First-principles data

crystal; symmetry; functional; remark; computed band gap [eV]
zinc indium gallium selenide (ZnInGaSe₄); I-4; r²SCANh; -; 2.27
Pd2AgCd3; P4/mmm; r2SCAN meta-GGA; -; 0.00
Pr2(CN2)3; C2/m; r2SCAN meta-GGA; 4f levels left out; 2.81
cesium metatitanate (Cs₂TiO₃); Cmcm; r²SCANh; -; 4.90